Relaxed structures from a DFT study of As on Se's site at the Zn core of the 30° Shockley partial in ZnSe (F-43m)

They can include metastable forms and reference structures, such as a clean host or a free molecule. Learned potentials proposed many of the starting structures, and made any amorphous part.

The defect in the dipole's cell (AsSe287Zn288, charge -1), relaxed in r2SCAN:
576
Lattice="21.4935 -19.6491 0.9503 20.2659 19.6491 -1.1305 0 0 16.0278" pbc="T T T"
Se 11.007 9.37 -0.537
Zn 27.239 10.262 -0.522
Se 27.238 12.69 -0.485
Se 15.689 6.111 -0.378
Se 22.665 6.133 -0.35
Zn 24.956 6.978 -0.413
Se 17.986 9.385 -0.378
Se 24.938 9.417 -0.431
Zn 13.322 10.189 -0.439
Zn 20.298 10.211 -0.376
Se 13.349 12.659 -0.436
Se 20.313 12.664 -0.355
Zn 15.672 13.463 -0.364
Zn 22.628 13.502 -0.387
Zn 22.727 3.685 -0.269
Zn 17.999 6.928 -0.345
Se 22.667 15.949 -0.318
Zn 18.069 16.756 -0.27
Se 25.254 -0.427 -0.071
Zn 20.615 0.405 -0.084
Zn 27.51 0.455 -0.096
Zn 13.694 0.389 -0.033
Se 16.164 -3.693 0.146
Zn 18.452 -2.867 0.084
Zn 25.446 -2.898 0.116
As 30.208 -3.623 0.237
Se 13.92 -6.969 0.33
Zn 30.19 -6.015 0.315
Zn 11.546 -2.864 0.288
Zn 9.292 -6.146 0.541
Se 9.273 -3.732 0.614
Zn 32.464 -2.955 0.565
Se 37.233 -3.721 0.66
Zn 4.724 -2.85 0.748
Se 39.687 -0.429 0.807
Se 4.804 -0.401 0.855
Se 32.785 -0.416 0.875
Zn 37.405 0.407 0.858
Zn 9.392 0.28 1.05
Zn 2.539 0.429 0.952
Se 37.58 2.86 1.06
Zn 5.123 3.678 1.192
Zn 33.078 3.789 1.204
Se 33.066 6.209 1.272
Zn 30.744 0.65 1.403
Se 9.817 2.76 1.365
Se 30.753 3.029 1.449
Zn 7.52 6.902 1.398
Se 12.166 6.041 1.535
Zn 28.412 7.031 1.457
Se 28.408 9.455 1.469
Zn 26.085 13.513 1.533
Zn 12.173 3.536 1.589
Se 26.13 6.163 1.586
Zn 14.477 6.886 1.612
Se 14.491 9.361 1.571
Se 21.466 9.396 1.625
Zn 16.807 10.184 1.622
Zn 23.771 10.232 1.58
Se 16.836 12.648 1.638
Se 23.773 12.673 1.607
Se 16.956 2.849 1.725
Se 23.9 2.856 1.743
Zn 19.252 3.668 1.745
Zn 26.163 3.725 1.658
Se 19.186 6.122 1.664
Zn 21.488 6.947 1.651
Zn 19.156 13.476 1.654
Se 19.212 15.933 1.725
Zn 21.537 16.777 1.7
Se 21.79 -0.419 1.934
Se 28.698 -0.396 1.942
Zn 17.149 0.399 1.916
Zn 24.075 0.407 1.912
Se 14.882 -0.428 1.972
Se 24.251 -16.767 2.106
Zn 19.637 -15.948 2.134
Se 19.63 -3.683 2.097
Zn 14.975 -2.87 2.138
Zn 21.933 -2.873 2.082
Zn 28.988 -2.938 2.123
Se 19.702 -13.495 2.208
Se 26.66 -13.505 2.223
Zn 22.027 -12.672 2.188
Se 22.042 -10.216 2.21
Zn 17.416 -9.39 2.248
Zn 24.367 -9.404 2.223
Se 17.386 -6.949 2.229
Se 24.356 -6.944 2.19
Zn 19.693 -6.132 2.179
Zn 26.686 -6.139 2.216
Se 26.622 -3.67 2.159
Zn 15.122 -12.644 2.293
Se 29.02 -10.265 2.314
Se 15.105 -10.212 2.328
Se 31.352 -6.97 2.342
Zn 12.751 -6.136 2.334
Se 12.705 -3.718 2.285
Zn 31.341 -9.435 2.404
Zn 10.46 -9.387 2.481
Se 10.447 -6.965 2.528
Zn 33.668 -6.172 2.513
Se 33.743 -3.695 2.571
Zn 8.134 -2.824 2.627
Se 5.829 -3.708 2.734
Zn 36.076 -2.912 2.67
Zn 40.854 0.416 2.819
Se 1.376 -0.413 2.947
Se 36.235 -0.438 2.851
Zn 6.015 0.37 2.865
Zn 33.987 0.462 2.876
Se 8.224 -0.465 2.977
Zn 36.474 3.714 3.076
Se 6.263 2.841 3.196
Se 34.151 2.892 3.189
Zn 31.91 7.024 3.292
Zn 8.664 3.507 3.381
Se 8.672 6.031 3.405
Se 29.59 6.235 3.448
Zn 29.555 3.823 3.463
Zn 10.989 6.874 3.517
Se 11.006 9.358 3.469
Zn 27.239 10.262 3.485
Se 27.237 12.689 3.522
Se 13.434 2.797 3.633
Se 15.687 6.104 3.625
Zn 24.956 6.978 3.594
Se 17.986 9.382 3.627
Se 24.937 9.417 3.577
Zn 13.323 10.179 3.566
Zn 20.298 10.21 3.63
Se 13.354 12.652 3.569
Zn 15.678 13.459 3.642
Zn 22.629 13.501 3.62
Se 27.329 2.904 3.674
Zn 15.726 3.639 3.701
Zn 22.726 3.685 3.737
Se 22.664 6.133 3.657
Zn 17.997 6.923 3.659
Se 20.313 12.663 3.652
Se 22.667 15.948 3.692
Zn 18.072 16.756 3.737
Se 20.44 2.854 3.762
Se 11.443 -0.511 3.859
Se 18.327 -0.418 3.937
Se 25.247 -0.42 3.94
Zn 20.61 0.405 3.921
Zn 27.495 0.473 3.9
Zn 13.652 0.325 3.978
Se 20.768 -16.777 4.129
Zn 23.105 -15.948 4.112
Se 23.11 -3.682 4.106
Zn 18.446 -2.866 4.089
Zn 25.423 -2.886 4.126
Se 23.173 -13.489 4.189
Zn 18.566 -12.666 4.22
Zn 25.509 -12.679 4.219
Se 18.569 -10.218 4.247
Se 25.531 -10.214 4.233
Zn 20.886 -9.4 4.214
Se 20.863 -6.947 4.186
Se 27.868 -6.937 4.248
Zn 16.214 -6.127 4.232
Zn 23.179 -6.141 4.183
Se 16.156 -3.687 4.15
Se 16.247 -13.492 4.284
Zn 13.943 -9.391 4.34
Zn 27.865 -9.412 4.295
Se 13.916 -6.962 4.332
Zn 30.202 -6.121 4.318
Se 30.201 -3.628 4.257
Zn 11.563 -2.844 4.327
Se 11.627 -10.201 4.467
Zn 9.287 -6.131 4.552
Se 9.272 -3.723 4.611
Zn 32.548 -2.939 4.568
Se 37.235 -3.724 4.669
Zn 4.724 -2.851 4.758
Se 39.689 -0.429 4.813
Se 4.804 -0.402 4.878
Se 32.771 -0.425 4.866
Zn 37.408 0.41 4.863
Zn 2.539 0.428 4.964
Se 37.582 2.861 5.068
Zn 5.111 3.683 5.184
Zn 33.078 3.791 5.211
Se 33.064 6.209 5.279
Zn 30.741 0.658 5.406
Se 9.898 2.767 5.438
Zn 7.514 6.915 5.373
Se 30.751 3.029 5.455
Se 12.186 6.084 5.542
Zn 28.412 7.03 5.464
Se 28.407 9.454 5.476
Zn 26.092 13.519 5.538
Zn 12.207 3.605 5.588
Se 26.129 6.166 5.596
Zn 14.499 6.902 5.616
Se 14.5 9.372 5.579
Se 21.467 9.398 5.631
Zn 16.816 10.189 5.628
Zn 23.773 10.236 5.586
Se 16.841 12.651 5.646
Se 23.779 12.678 5.614
Se 16.951 2.85 5.728
Zn 26.158 3.73 5.67
Se 19.184 6.123 5.67
Zn 21.487 6.948 5.658
Zn 19.16 13.477 5.661
Se 19.211 15.934 5.732
Zn 21.535 16.779 5.707
Zn 10.273 0.281 5.766
Se 23.897 2.86 5.752
Zn 19.247 3.669 5.75
Se 21.786 -0.418 5.941
Se 28.703 -0.409 5.939
Zn 17.149 0.401 5.928
Zn 24.067 0.413 5.921
Se 14.883 -0.431 5.989
Se 24.245 -16.766 6.113
Zn 19.64 -15.947 6.141
Se 19.625 -3.683 6.103
Zn 21.925 -2.871 6.093
Se 19.703 -13.494 6.216
Se 26.657 -13.499 6.224
Zn 22.03 -12.671 6.196
Se 22.045 -10.214 6.218
Zn 24.371 -9.405 6.232
Se 17.385 -6.949 6.233
Se 24.358 -6.943 6.198
Zn 19.691 -6.132 6.185
Zn 26.685 -6.149 6.238
Se 26.637 -3.674 6.156
Zn 14.983 -2.87 6.156
Zn 28.969 -2.906 6.202
Zn 15.121 -12.644 6.299
Se 29.018 -10.252 6.312
Se 15.103 -10.212 6.333
Zn 17.415 -9.391 6.254
Zn 12.753 -6.151 6.349
Se 12.716 -3.732 6.303
Zn 31.344 -9.446 6.405
Se 31.356 -6.961 6.355
Zn 10.46 -9.391 6.487
Se 10.447 -6.97 6.532
Zn 33.688 -6.186 6.518
Se 33.736 -3.704 6.587
Zn 8.165 -2.855 6.646
Se 5.845 -3.697 6.742
Zn 36.084 -2.911 6.673
Zn 40.85 0.418 6.827
Se 8.213 -0.437 6.905
Se 36.232 -0.439 6.855
Zn 5.982 0.445 6.873
Zn 33.983 0.452 6.887
Se 1.37 -0.412 6.955
Zn 36.472 3.712 7.082
Se 6.275 2.886 7.192
Se 34.148 2.884 7.193
Zn 31.909 7.024 7.3
Zn 8.674 3.625 7.369
Se 8.666 6.104 7.399
Zn 29.553 3.822 7.474
Se 29.589 6.232 7.455
Zn 11.001 6.886 7.531
Se 11.009 9.372 7.477
Zn 27.239 10.263 7.492
Se 27.237 12.69 7.529
Se 13.446 2.826 7.638
Se 15.691 6.11 7.635
Zn 24.954 6.981 7.602
Se 17.989 9.384 7.635
Se 24.937 9.419 7.584
Zn 13.329 10.18 7.576
Zn 20.3 10.21 7.637
Se 13.357 12.653 7.579
Zn 22.63 13.502 7.627
Se 27.331 2.89 7.676
Zn 15.747 3.649 7.715
Zn 22.722 3.688 7.746
Se 22.663 6.135 7.664
Zn 18 6.926 7.668
Se 20.315 12.663 7.659
Zn 15.684 13.459 7.651
Se 22.669 15.949 7.695
Zn 18.072 16.757 7.744
Se 20.437 2.856 7.768
Se 11.452 -0.465 7.937
Se 18.331 -0.418 7.945
Se 25.245 -0.423 7.944
Zn 20.611 0.408 7.93
Zn 27.494 0.46 7.917
Zn 13.695 0.388 7.981
Se 20.769 -16.776 8.137
Zn 23.106 -15.946 8.122
Se 23.117 -3.681 8.109
Zn 18.448 -2.866 8.099
Zn 25.432 -2.885 8.138
Se 23.175 -13.488 8.197
Zn 18.565 -12.666 8.226
Zn 25.514 -12.684 8.23
Se 25.532 -10.217 8.243
Zn 20.885 -9.399 8.221
Se 20.863 -6.946 8.192
Zn 16.216 -6.132 8.24
Zn 23.18 -6.14 8.193
Se 16.162 -3.694 8.161
Se 16.245 -13.494 8.291
Se 18.568 -10.218 8.253
Zn 13.943 -9.397 8.349
Zn 27.868 -9.429 8.312
Se 13.919 -6.97 8.344
Se 27.867 -6.947 8.262
Zn 30.194 -6.135 8.34
Se 30.205 -3.632 8.251
Zn 11.546 -2.865 8.302
Se 11.626 -10.202 8.476
Zn 9.292 -6.146 8.555
Se 9.273 -3.731 8.627
Zn 32.555 -2.927 8.59
Se 37.232 -3.724 8.674
Zn 4.726 -2.849 8.761
Se 39.685 -0.429 8.821
Se 4.805 -0.401 8.869
Se 32.768 -0.423 8.876
Zn 37.404 0.409 8.874
Zn 2.54 0.43 8.966
Zn 9.392 0.28 9.063
Se 37.579 2.86 9.074
Zn 5.124 3.679 9.206
Zn 33.079 3.788 9.219
Se 33.064 6.206 9.285
Zn 30.735 0.66 9.413
Se 9.817 2.76 9.379
Zn 7.521 6.901 9.412
Se 30.75 3.03 9.464
Se 12.167 6.039 9.548
Zn 28.411 7.03 9.472
Se 28.408 9.454 9.482
Zn 26.085 13.513 9.547
Zn 12.173 3.533 9.603
Se 26.129 6.163 9.6
Zn 14.478 6.882 9.626
Se 14.494 9.357 9.586
Se 21.466 9.397 9.64
Zn 16.811 10.181 9.636
Zn 23.771 10.233 9.595
Se 23.773 12.673 9.622
Se 16.955 2.849 9.739
Zn 26.159 3.726 9.674
Se 19.186 6.122 9.679
Zn 21.487 6.948 9.667
Se 16.841 12.645 9.652
Zn 19.16 13.475 9.668
Se 19.216 15.932 9.735
Zn 21.54 16.778 9.712
Se 23.897 2.858 9.757
Zn 19.251 3.669 9.761
Se 21.785 -0.419 9.948
Se 28.701 -0.41 9.945
Zn 17.148 0.399 9.931
Zn 24.067 0.411 9.932
Se 14.881 -0.428 9.987
Se 24.252 -16.765 10.12
Zn 19.638 -15.947 10.148
Se 19.628 -3.683 10.11
Zn 21.929 -2.872 10.099
Se 19.702 -13.495 10.222
Se 26.661 -13.502 10.237
Zn 22.028 -12.671 10.203
Se 22.044 -10.214 10.224
Zn 24.369 -9.405 10.242
Se 17.385 -6.949 10.242
Se 24.358 -6.942 10.205
Zn 19.692 -6.132 10.193
Se 26.639 -3.674 10.16
Zn 14.974 -2.87 10.153
Zn 28.97 -2.906 10.216
Zn 15.121 -12.646 10.307
Se 29.02 -10.261 10.331
Se 15.104 -10.214 10.342
Zn 17.416 -9.391 10.262
Zn 12.75 -6.136 10.348
Zn 26.685 -6.148 10.257
Se 12.704 -3.718 10.3
Zn 31.341 -9.444 10.417
Se 31.354 -6.959 10.365
Zn 10.459 -9.387 10.495
Se 10.446 -6.965 10.542
Zn 33.687 -6.185 10.529
Se 33.735 -3.704 10.596
Zn 8.134 -2.823 10.641
Se 5.829 -3.708 10.748
Zn 36.082 -2.912 10.683
Zn 40.854 0.417 10.833
Se 36.228 -0.439 10.863
Zn 6.015 0.37 10.879
Zn 33.978 0.45 10.912
Se 8.225 -0.465 10.991
Se 1.376 -0.413 10.96
Zn 36.472 3.711 11.091
Se 6.263 2.841 11.209
Se 34.147 2.884 11.201
Zn 31.909 7.024 11.307
Zn 8.664 3.506 11.395
Se 8.672 6.03 11.419
Zn 29.553 3.822 11.487
Se 29.589 6.233 11.461
Zn 10.989 6.872 11.528
Se 11.007 9.355 11.478
Zn 27.239 10.262 11.499
Se 27.237 12.689 11.536
Se 13.434 2.797 11.647
Se 15.687 6.104 11.64
Zn 24.955 6.977 11.609
Se 17.986 9.382 11.643
Se 24.937 9.416 11.591
Zn 13.324 10.177 11.579
Zn 20.298 10.21 11.645
Se 13.356 12.649 11.584
Zn 22.629 13.501 11.635
Se 27.33 2.893 11.679
Zn 15.726 3.639 11.717
Se 22.664 6.133 11.672
Zn 17.996 6.923 11.674
Se 20.313 12.663 11.667
Zn 15.679 13.458 11.655
Se 22.667 15.948 11.706
Zn 18.077 16.756 11.747
Se 20.439 2.854 11.777
Zn 22.726 3.685 11.755
Se 11.443 -0.512 11.873
Se 25.244 -0.426 11.947
Zn 20.61 0.405 11.939
Zn 27.492 0.464 11.937
Se 18.327 -0.418 11.952
Zn 13.652 0.324 11.993
Se 20.768 -16.777 12.142
Zn 23.106 -15.947 12.126
Se 23.116 -3.682 12.112
Zn 18.446 -2.866 12.105
Se 23.173 -13.489 12.203
Zn 18.565 -12.667 12.234
Zn 25.509 -12.68 12.235
Se 25.531 -10.214 12.249
Zn 20.885 -9.4 12.229
Se 20.863 -6.948 12.199
Zn 16.213 -6.127 12.246
Zn 23.18 -6.14 12.204
Se 16.155 -3.687 12.164
Se 30.195 -3.624 12.245
Zn 25.434 -2.891 12.155
Se 16.245 -13.495 12.298
Se 18.568 -10.219 12.26
Zn 27.865 -9.413 12.32
Se 13.915 -6.963 12.346
Se 27.868 -6.939 12.273
Zn 11.563 -2.844 12.341
Zn 13.943 -9.392 12.354
Zn 30.2 -6.12 12.362
Se 11.627 -10.202 12.481
Zn 9.287 -6.131 12.566
Se 9.272 -3.723 12.625
Zn 32.544 -2.938 12.612
Se 37.243 -3.726 12.674
Zn 4.725 -2.851 12.772
Se 39.686 -0.429 12.825
Se 4.804 -0.403 12.891
Se 32.762 -0.424 12.89
Zn 37.405 0.409 12.882
Zn 2.539 0.427 12.978
Se 37.581 2.861 13.081
Zn 5.111 3.681 13.198
Zn 33.078 3.791 13.226
Se 33.064 6.209 13.292
Zn 30.724 0.657 13.424
Zn 7.513 6.914 13.388
Se 9.898 2.766 13.452
Se 30.752 3.03 13.472
Zn 28.412 7.029 13.479
Se 28.407 9.453 13.489
Zn 12.206 3.605 13.601
Se 12.184 6.084 13.555
Se 26.13 6.161 13.607
Zn 14.497 6.904 13.631
Se 14.497 9.374 13.594
Se 21.467 9.398 13.646
Zn 16.813 10.191 13.643
Zn 23.773 10.235 13.601
Se 23.778 12.678 13.629
Zn 26.092 13.519 13.553
Se 16.951 2.85 13.743
Zn 26.163 3.723 13.683
Se 19.184 6.123 13.685
Zn 21.487 6.948 13.673
Se 16.838 12.653 13.661
Zn 19.157 13.478 13.675
Se 19.211 15.934 13.745
Zn 21.535 16.778 13.721
Zn 10.273 0.28 13.78
Se 23.9 2.855 13.765
Zn 19.248 3.668 13.766
Se 28.691 -0.416 13.936
Zn 17.149 0.401 13.943
Zn 24.075 0.406 13.94
Se 14.884 -0.431 14.004
Se 21.79 -0.42 13.954
Se 24.244 -16.767 14.127
Se 19.629 -3.683 14.115
Zn 21.933 -2.874 14.105
Zn 19.639 -15.947 14.155
Se 19.702 -13.495 14.229
Se 26.656 -13.502 14.238
Zn 22.028 -12.672 14.211
Se 22.043 -10.216 14.231
Se 17.385 -6.949 14.246
Se 24.358 -6.944 14.212
Zn 19.692 -6.132 14.199
Se 26.647 -3.669 14.157
Zn 14.984 -2.87 14.171
Zn 15.121 -12.644 14.314
Se 29.018 -10.259 14.328
Se 15.103 -10.211 14.347
Zn 17.415 -9.39 14.268
Zn 24.369 -9.405 14.25
Zn 26.686 -6.138 14.275
Se 12.717 -3.732 14.317
Zn 29.027 -2.935 14.307
Zn 31.343 -9.442 14.416
Se 31.353 -6.976 14.371
Zn 12.754 -6.151 14.363
Zn 10.46 -9.392 14.501
Se 10.447 -6.97 14.546
Zn 33.672 -6.174 14.53
Se 33.757 -3.702 14.598
Zn 8.165 -2.855 14.661
Zn 36.085 -2.915 14.68
Se 5.844 -3.698 14.756
Zn 40.849 0.417 14.84
Se 8.213 -0.437 14.919
Se 36.231 -0.439 14.868
Zn 5.981 0.444 14.888
Zn 33.979 0.454 14.922
Se 1.369 -0.412 14.968
Zn 36.473 3.714 15.097
Se 6.274 2.884 15.206
Se 34.151 2.89 15.206
Zn 31.909 7.024 15.315
Zn 8.673 3.624 15.383
Se 8.666 6.101 15.413
Zn 29.554 3.821 15.493
Se 29.59 6.233 15.469
Zn 11 6.889 15.544
Se 13.445 2.828 15.652
Se 27.332 2.89 15.689
Zn 15.747 3.65 15.729
Se 20.44 2.854 15.782
Se 11.452 -0.465 15.951
Se 18.334 -0.419 15.958
Zn 23.104 -15.949 16.136
Se 23.12 -3.681 16.12
Se 20.767 -16.778 16.151
Se 23.172 -13.492 16.211
Zn 18.565 -12.665 16.241
Zn 25.51 -12.688 16.244
Zn 20.885 -9.399 16.235
Se 20.862 -6.947 16.206
Zn 23.179 -6.14 16.206
Se 16.246 -13.492 16.305
Se 18.567 -10.217 16.267
Se 25.527 -10.226 16.256
Zn 27.861 -9.423 16.324
Se 27.871 -6.963 16.273
Zn 16.217 -6.132 16.254
Zn 13.944 -9.397 16.363
Se 11.626 -10.201 16.489
